First-principles data

Formula, Case, Method, Remark, ⁶⁷Zn NQCC (C_Q) [MHz]
amorphous oxide with a metal composition of In:Ga:Zn = 1:2:1, "Zn atom (bonded to 4 O; 3.72 Å from the defect) at interstitial H (charge -1; as a hydroxyl; nearest metals Zn at 2.3 Å, Ga at 2.6 Å, In at 2.7 Å, In at 2.7 Å and In at 2.8 Å)", HSE06 on r²SCAN geometries, "such values missed their lab check; a learned potential made the glass; metals trap two of the electrons, and in HSE06 such forms are almost never as stable as charge +1; includes a lasting rearrangement of the glass", 17.5